Computed values

We ran r2SCAN on an In atom (bonded to 6 O; 3.81 Å from the defect) at an O vacancy with one H 4.0 Å away (charge -1; as H on metal; the missing O was bonded to 2 In and 2 Zn; the metals nearest to the vacant site are Ga at 1.6 Å, In at 1.6 Å, Zn at 2.1 Å, Ga at 3.2 Å and Zn at 3.4 Å) in In-Ga-Zn oxide (amorphous, 3:1:1 metal atomic ratio) (remark: such values missed their lab check, which had only other elements; a learned potential made the glass; it may ionize in a larger cell; metals trap two of the electrons, and in HSE06 such forms are almost never as stable as charge +1) and found that its ¹¹⁵In quadrupolar coupling constant C_Q is 163 MHz and its quadrupolar asymmetry is 0.77. We ran HSE06 on r2SCAN geometries on an In atom (bonded to 5 O; to 6 O without the defect; 2.46 Å from the defect) at an O vacancy (charge +2; the missing O was bonded to 2 In and 2 Zn; nearest metals In at 2.3 Å, In at 2.5 Å, Zn at 2.5 Å, Zn at 2.7 Å and Zn at 2.8 Å) in In-Ga-Zn oxide (amorphous, 5:1:3 metal atomic ratio) (remark: such values missed their lab check, which had only other elements; a learned potential made the glass; includes a lasting rearrangement of the glass) and found that its ¹¹⁵In quadrupolar coupling constant C_Q is -277 MHz. When an In atom (bonded to 5 O; 3.76 Å from the defect) at an O vacancy with one H 3.4 Å away (charge -1; as H on metal; the missing O was bonded to 1 Ga and 2 Zn; the metals nearest to the vacant site are Zn at 1.6 Å, Zn at 1.7 Å, Zn at 2.1 Å, Zn at 2.2 Å and Zn at 3.3 Å) in In-Ga-Zn oxide (amorphous, 1:1:4 metal atomic ratio) is calculated with HSE06 on r2SCAN geometries (remark: such values missed their lab check, which had only other elements; a learned potential made the glass; it may ionize in a larger cell; metals trap two of the electrons, and in HSE06 such forms are almost never as stable as charge +1; includes a lasting rearrangement of the glass; the sign means little, as η is near 1), the ¹¹⁵In quadrupolar coupling constant C_Q is -123 MHz. We ran HSE06 on r2SCAN geometries on an In atom (with a share of the trapped electrons; neighbours O at 2.17, 2.23, 2.23 and 2.28 Å; nearest metal In at 3.07 Å; 5.59 Å from the defect) at interstitial H (charge -1; as a hydroxyl; nearest metals In at 2.6 Å, In at 2.6 Å, Ga at 2.8 Å, Ga at 2.9 Å and In at 2.9 Å) in amorphous indium gallium oxide with an atomic In:Ga ratio of 2:1 (remark: such values missed their lab check, which had only other elements; a learned potential made the glass; it may ionize in a larger cell; metals trap two of the electrons, and in HSE06 such forms are almost never as stable as charge +1; includes a lasting rearrangement of the glass) and found that its ¹¹⁵In quadrupolar coupling constant C_Q is 65 MHz and its quadrupolar asymmetry is 0.28. We ran r2SCAN on an In atom (bonded to 5 O; 3.84 Å from the defect) at interstitial H (charge +1; as a hydroxyl; nearest metals Zn at 2.4 Å, In at 2.5 Å, Zn at 2.5 Å, In at 2.6 Å and Zn at 3.0 Å) in amorphous In-Zn oxide (In:Zn = 1:3) (remark: such values missed their lab check, which had only other elements; a learned potential made the glass) and found that its ¹¹⁵In quadrupolar coupling constant C_Q is -234 MHz and its quadrupolar asymmetry is 0.70. We ran HSE06 on r2SCAN geometries on an In atom (bonded to 5 O; 3.58 Å from the defect) at an O vacancy holding one H (charge -1; as H on metal; the missing O was bonded to 1 In and 3 Zn; nearest metals Zn at 1.9 Å, Zn at 2.1 Å, In at 2.3 Å, Zn at 2.4 Å and Zn at 2.8 Å) in amorphous indium zinc oxide with an atomic In:Zn ratio of 1:2 (remark: such values missed their lab check, which had only other elements; a learned potential made the glass; it may ionize in a larger cell; metals trap two of the electrons, and in HSE06 such forms are almost never as stable as charge +1; the sign means little, as η is near 1) and found that its ¹¹⁵In quadrupolar coupling constant C_Q is 174 MHz. When an In atom (bonded to 3 O and 1 H; to 5 O without the defect; 1.85 Å from the defect) at an O vacancy holding one H (charge -1; as H on metal; the missing O was bonded to 1 In and 2 Ga; nearest metals Ga at 1.7 Å, In at 2.0 Å, Ga at 3.0 Å, Ga at 3.5 Å and Ga at 3.5 Å) in amorphous indium gallium oxide with an atomic In:Ga ratio of 1:1 is calculated with HSE06 on r2SCAN geometries (remark: such values missed their lab check, which had only other elements; a learned potential made the glass; it may ionize in a larger cell; metals trap two of the electrons, and in HSE06 such forms are almost never as stable as charge +1; includes a lasting rearrangement of the glass), the ¹¹⁵In quadrupolar coupling constant C_Q is -218 MHz. When an In atom (bonded to 5 O; 3.71 Å from the defect) at an O vacancy (charge +2; the missing O was bonded to 1 In and 3 Zn; nearest metals In at 1.9 Å, Zn at 2.2 Å, Zn at 2.6 Å, Zn at 3.0 Å and Zn at 3.3 Å) in amorphous indium zinc oxide with an atomic In:Zn ratio of 1:1 is calculated with r2SCAN (remark: such values missed their lab check, which had only other elements; a learned potential made the glass; includes a lasting rearrangement of the glass), the ¹¹⁵In quadrupolar coupling constant C_Q is 143 MHz and the quadrupolar asymmetry is 0.14. We ran LAK on r2SCAN geometries on an In atom (bonded to 6 O; 2.80 Å from the defect) at interstitial H (charge +1; as a hydroxyl; nearest metals In at 2.7 Å, Zn at 2.7 Å, Zn at 2.8 Å, In at 2.8 Å and In at 2.9 Å) in In-Ga-Zn oxide (amorphous, 4:1:1 metal atomic ratio) (remark: such values missed their lab check, which had only other elements; a learned potential made the glass) and found that its ¹¹⁵In quadrupolar coupling constant C_Q is 167 MHz. When an In atom (bonded to 5 O; 2.88 Å from the defect) at interstitial H (charge +1; as a hydroxyl; nearest metals Zn at 2.3 Å, Ga at 2.5 Å, Ga at 2.6 Å, In at 2.6 Å and In at 2.9 Å) in In-Ga-Zn oxide (amorphous, 2:1:3 metal atomic ratio) is calculated with HSE06 on r2SCAN geometries (remark: such values missed their lab check, which had only other elements; a learned potential made the glass), the ¹¹⁵In quadrupolar coupling constant C_Q is 96 MHz. We ran LAK on r2SCAN geometries on an In atom (bonded to 6 O; 3.63 Å from the defect) at interstitial H (charge -1; as a hydroxyl; nearest metals Zn at 2.4 Å, In at 2.4 Å, Zn at 2.4 Å, In at 2.5 Å and Zn at 2.9 Å) in amorphous In-Ga-Zn oxide (In:Ga:Zn = 5:1:6) (remark: such values missed their lab check, which had only other elements; a learned potential made the glass; the structure isn't a minimum in HSE06; it may ionize in a larger cell; metals trap two of the electrons, and in HSE06 such forms are almost never as stable as charge +1) and found that its ¹¹⁵In quadrupolar coupling constant C_Q is -137 MHz. When an In atom (bonded to 5 O; 3.95 Å from the defect) at interstitial H (charge -1; as H on metal; nearest metals In at 1.7 Å, Zn at 1.8 Å, In at 2.1 Å, In at 3.3 Å and In at 3.4 Å) in amorphous indium zinc oxide with an atomic In:Zn ratio of 2:1 is calculated with HSE06 on r2SCAN geometries (remark: such values missed their lab check, which had only other elements; a learned potential made the glass; usually not the lowest form at this charge), the ¹¹⁵In quadrupolar coupling constant C_Q is -261 MHz. When an In atom (bonded to 6 O at 2.11 to 2.38 Å) in amorphous In-Zn oxide (In:Zn = 5:1) (defect-free, quenched sample 5) is calculated with r2SCAN with semicore states (remark: such values missed their lab check, which had only other elements; a learned potential made the glass), the ¹¹⁵In quadrupolar coupling constant C_Q is 177 MHz. When an In atom (bonded to 6 O; 3.28 Å from the defect) at interstitial H (charge -1; as a hydroxyl; nearest metals Ga at 2.4 Å, Ga at 2.5 Å, Ga at 2.7 Å, Ga at 2.8 Å and In at 3.2 Å) in amorphous indium gallium oxide with an atomic In:Ga ratio of 1:2 is calculated with HSE06 on r2SCAN geometries (remark: such values missed their lab check, which had only other elements; a learned potential made the glass; it may ionize in a larger cell; metals trap two of the electrons, and in HSE06 such forms are almost never as stable as charge +1), the ¹¹⁵In quadrupolar coupling constant C_Q is -283 MHz. We ran HSE06 on r2SCAN geometries on an In atom (bonded to 5 O; 2.47 Å from the defect) at interstitial H (charge -1; as a hydroxyl; nearest metals In at 2.3 Å, Zn at 2.4 Å, In at 2.5 Å, In at 2.7 Å and In at 2.9 Å) in amorphous In-Ga-Zn oxide (In:Ga:Zn = 10:1:1) (remark: such values missed their lab check, which had only other elements; a learned potential made the glass; it may ionize in a larger cell; metals trap two of the electrons, and in HSE06 such forms are almost never as stable as charge +1; includes a lasting rearrangement of the glass) and found that its ¹¹⁵In quadrupolar coupling constant C_Q is -72 MHz. When an In atom (bonded to 5 O; 3.91 Å from the defect) at an O vacancy holding one H (charge -1; as H on metal; the missing O was bonded to 3 In and 1 Ga; nearest metals Ga at 1.8 Å, In at 2.2 Å, In at 2.4 Å, In at 2.5 Å and Ga at 3.4 Å) in In-Ga-Zn oxide (amorphous, 2:1:2 metal atomic ratio) is calculated with HSE06 on r2SCAN geometries (remark: such values missed their lab check, which had only other elements; a learned potential made the glass; it may ionize in a larger cell; metals trap two of the electrons, and in HSE06 such forms are almost never as stable as charge +1; the sign means little, as η is near 1), the ¹¹⁵In quadrupolar coupling constant C_Q is -175 MHz.